Task: estimate the detailed balance with unit sticking on rev-vdW-DF2 result for SiH₃F on Si-terminated ZrSi₂(021) (cell axes c < a < b) (remark: this method missed its lab check on binding energies).
Answer: log10 of the desorption rate constant in s⁻¹ at 200 °C 11.0, log10 of the desorption rate constant in s⁻¹ at 300 °C 11.7 and log10 of the desorption rate constant in s⁻¹ at 400 °C 12.2

Q: What does detailed balance with unit sticking on optB88-vdW//rev-vdW-DF2 give for H₂O adsorbed on the Ir (100) facet (remark: the same calculation in rev-vdW-DF2 missed its lab check on binding energies)?
A: The log10 of the desorption rate constant in s⁻¹ at 200 °C is 9.5, the log10 of the desorption rate constant in s⁻¹ at 300 °C is 10.3 and the log10 of the desorption rate constant in s⁻¹ at 400 °C is 10.9.

Q: What does detailed balance with unit sticking on rev-vdW-DF2 give for the adsorbate cyclo[CH(SiI₃)CHCHCHCH] on a CoSi₂(110) slab with Co and Si both in the terminating layer (remark: this method missed its lab check on binding energies)?
A: The log10 of the desorption rate constant in s⁻¹ at 200 °C is 2.4, the log10 of the desorption rate constant in s⁻¹ at 300 °C is 5.6 and the log10 of the desorption rate constant in s⁻¹ at 400 °C is 7.8.

Q: What does detailed balance with unit sticking on r²SCAN+rVV10//rev-vdW-DF2 give for atomic Cl adsorbate/Rh(100) system (remark: the same calculation in rev-vdW-DF2 missed its lab check on binding energies)?
A: The log10 of the desorption rate constant in s⁻¹ at 200 °C is -28.7, the log10 of the desorption rate constant in s⁻¹ at 300 °C is -21.2 and the log10 of the desorption rate constant in s⁻¹ at 400 °C is -15.9.

Q: What does detailed balance with unit sticking on optB88-vdW//rev-vdW-DF2 give for AlCpCl2 adsorbed on Al-terminated NiAl(100) (remark: the same calculation in rev-vdW-DF2 missed its lab check on binding energies; an adsorbate's ring lies on the surface, and has nearly left its metal; some starts fell apart, so it may be short-lived)?
A: The log10 of the desorption rate constant in s⁻¹ at 200 °C is -17.2, the log10 of the desorption rate constant in s⁻¹ at 300 °C is -10.8 and the log10 of the desorption rate constant in s⁻¹ at 400 °C is -6.4.

Task: estimate the detailed balance with unit sticking on r²SCAN+rVV10//rev-vdW-DF2 result for the Al(C₂H₅)₂Cl adsorbate on the Al/Rh-terminated RhAl(110) facet (remark: the same calculation in rev-vdW-DF2 missed its lab check on binding energies).
Answer: log10 of the desorption rate constant in s⁻¹ at 200 °C -2.8 and log10 of the desorption rate constant in s⁻¹ at 300 °C 0.8

Task: estimate the detailed balance with unit sticking on optB88-vdW//rev-vdW-DF2 result for NO adsorbed on Si/Ti-terminated C54-TiSi2(131) (axes a < b < c) (remark: the same calculation in rev-vdW-DF2 missed its lab check on binding energies).
Answer: log10 of the desorption rate constant in s⁻¹ at 200 °C -22.5, log10 of the desorption rate constant in s⁻¹ at 300 °C -15.6 and log10 of the desorption rate constant in s⁻¹ at 400 °C -10.7

Task: estimate the detailed balance with unit sticking on RPBE//rev-vdW-DF2 result for Cu(P(CH3)3)(acac) adsorbed on Al/Cu-terminated θ-CuAl2(101) (acac: acetylacetonate) (remark: the same calculation in rev-vdW-DF2 missed its lab check on binding energies; some starts fell apart, so it may be short-lived).
Answer: log10 of the desorption rate constant in s⁻¹ at 200 °C 10.0, log10 of the desorption rate constant in s⁻¹ at 300 °C 11.5 and log10 of the desorption rate constant in s⁻¹ at 400 °C 12.5

Q: What does detailed balance with unit sticking on rev-vdW-DF2 give for the Al(C₂H₅)₂Cl adsorbate on the Al/Ir-terminated IrAl(110) facet (remark: this method missed its lab check on binding energies)?
A: The log10 of the desorption rate constant in s⁻¹ at 300 °C is 0.7.

Q: What does detailed balance with unit sticking on RPBE//rev-vdW-DF2 give for CH₃OH adsorbed on η2-CuAl(001) terminated by Al and Cu (axes b < c < a) (remark: the same calculation in rev-vdW-DF2 missed its lab check on binding energies)?
A: The log10 of the desorption rate constant in s⁻¹ at 200 °C is 12.0, the log10 of the desorption rate constant in s⁻¹ at 300 °C is 12.6 and the log10 of the desorption rate constant in s⁻¹ at 400 °C is 13.1.

Q: What does detailed balance with unit sticking on optB88-vdW//rev-vdW-DF2 give for Al(N(CH3)2)2(Me-amd) adsorbed on Al/Co-terminated CoAl(110) (Me-amd: N,N'-dimethylacetamidinate) (remark: the same calculation in rev-vdW-DF2 missed its lab check on binding energies)?
A: The log10 of the desorption rate constant in s⁻¹ at 200 °C is -1.4 and the log10 of the desorption rate constant in s⁻¹ at 300 °C is 2.7.

Task: estimate the detailed balance with unit sticking on rev-vdW-DF2 result for Al(Me-amd)I2 on the Al-terminated Ni₂Al₃(10-11) surface (Me-amd: N,N'-dimethylacetamidinate) (remark: this method missed its lab check on binding energies; an adsorbate has partly split; some starts fell apart, so it may be short-lived).
Answer: log10 of the desorption rate constant in s⁻¹ at 200 °C -7.9, log10 of the desorption rate constant in s⁻¹ at 300 °C -2.8 and log10 of the desorption rate constant in s⁻¹ at 400 °C 0.7

Task: estimate the detailed balance with unit sticking on optB88-vdW//rev-vdW-DF2 result for cyclo[CH2CH2CH2CH2CH2CH2] adsorbed on Mo/Si-terminated tetragonal MoSi2(110) (remark: the same calculation in rev-vdW-DF2 missed its lab check on binding energies).
Answer: log10 of the desorption rate constant in s⁻¹ at 200 °C 8.1, log10 of the desorption rate constant in s⁻¹ at 300 °C 9.3 and log10 of the desorption rate constant in s⁻¹ at 400 °C 10.2

Task: estimate the detailed balance with unit sticking on r²SCAN+rVV10//rev-vdW-DF2 result for SiH₃CH₃/Mo₅Si₃(110) (Si-terminated) (remark: the same calculation in rev-vdW-DF2 missed its lab check on binding energies; some starts fell apart, so it may be short-lived).
Answer: log10 of the desorption rate constant in s⁻¹ at 200 °C 2.2, log10 of the desorption rate constant in s⁻¹ at 300 °C 4.7 and log10 of the desorption rate constant in s⁻¹ at 400 °C 6.4